[DD-PBE0 on HSE06 geometries] diamond cubic Si [Fd-3m], Al on Si's site next to Zn on Si's site, charge 0, spin 1/2, about Cs symmetry, nucleus: Si with 3 Si at 2.32 to 2.37 Å and 1 Zn at 2.39 Å, with the most spin, mean of 2 alike (remark: the cell is far too small for this state): atomic spin population (Voronoi partitioning) = 0.098 electrons